Calculated properties

| Crystal | Symmetry | System | Theory | Remark | Result |
|---|---|---|---|---|---|
| ZnO | P63mc | prismatic stacking fault on (11-20), with a shift of 1/2[1-101], repeated every 31 Å | TASK on r2SCAN geometries | not checked against measurements; a shift away from the gap comes only from the repetition | computed band-gap shrinkage -0.005 eV; valence band maximum relative to that of the perfect crystal 0.016 eV; E_CBM − E_CBM(perfect crystal) 0.021 eV |
| Cu adatom on monolayer 1H-MoS2 (free-standing, one S vacancy in the upper face) under 6% biaxial tension | - | adsorbed from above | r2SCAN+rVV10 | - | Cu Bader charge 0.03 e; Hirshfeld spin moment of Cu 0.10 μB; total magnetic moment 1 μB; shortest Cu–Mo distance d_min 2.60 Å |
| aluminum nitride | - | Sn incorporated on the Al sublattice (SnAl), charge -1, atom: N with 3 Al at 1.84 to 1.87 Å and 1 Sn at 2.16 Å, 2.2 Å from the defect | r2SCAN ΔSCF | such values missed their lab check | N 1s BE shift vs. pristine crystal -0.98 eV; initial-state N 1s binding-energy shift with respect to the pristine crystal -0.52 eV; final-state contribution to the N 1s core-level shift relative to the perfect crystal -0.46 eV |
| polar orthorhombic HfO2 with Ti substituting for 6.25% of the cations | - | (111) epitaxial film, -1% biaxial strain, alloy modeled by one Hf30Ti2O64 SQS | r2SCAN+rVV10 | not checked against measurements | mean static relative permittivity at constant strain 21.9; out-of-plane static dielectric constant at fixed strain 22.8; orientationally averaged ε∞ 4.88; clamped static relative permittivity along a (long axis) 19.7; b-axis static k value at fixed strain 23.9; static relative permittivity εr along the polar c-axis at constant strain 22.3 |